DFT results

amorphous In-Ga-Zn-O (In:Ga:Zn = 1:1:2), O atom (of those within 4 Å) whose 1s level changes most at an O vacancy holding one H (charge -1; with two electrons trapped on metals)
functional: LAK on r²SCAN geometries
remark: such values missed their lab check; a learned potential made the glass; most sites may ionize in a larger cell; some sites include a lasting rearrangement of the glass; most sites are probably less stable than at charge +1
average absolute quadrupolar coupling constant C_Q of O-17, 3 sites bonded to 1 In, 1 Ga and 2 Zn: 2.35 MHz
mean absolute ¹⁷O NQCC (C_Q) for the 3 sites with a first coordination shell of 1 In and 3 Zn: 2.09 MHz
¹⁷O NQCC magnitude abs(C_Q), averaged over the 4 sites where it is bonded to 3 Zn: 4.41 MHz